Calculated properties

monoclinic Cs2RbInF4 (P2/m); PBEsol+D3(BJ); average electron effective mass 0.59 mₑ
tetragonal IrPtNi2Ge2 (P4mm); HSE06; near-Fermi-level density of states (DOS, window half-width ≈ 0.2 eV) 0.330 states/eV per atom
monoclinic Sb4SSeTe4 (Pm); rVV10 (remark: without LO-TO splitting); highest optical phonon frequency at Γ 203 1/cm
trigonal Hg4STe3 (P3m1); PET-OMat-S (machine-learned potential); elastic modulus C44 11.86 GPa; VRH Poisson's ratio 0.336; longitudinal wave velocity of the polycrystalline aggregate 2.688 km/s; vt (polycrystal) 1.337 km/s; Debye temperature from elastic wave velocities 137.4 K
rhombohedral Mg2Zn3S4Te (R3m), +1.5% biaxial strain in the (0001) plane; HSE06; calculated electronic band gap 1.23 eV
tetragonal silicon tetrachloride (SiCl4) (I-42m), on the lattice of SiBr4; HSE06+D3 (remark: without LO-TO splitting); highest optical phonon frequency at Γ 600 1/cm
tetragonal NaMgBN2 (I-4m2); r2SCAN; V/N 14.7 Å³/atom
cubic GdFe2 (F-43m); MACE-MPA-0 (machine-learned potential); lowest zone-center optical phonon frequency (negative if imaginary) 120.2 1/cm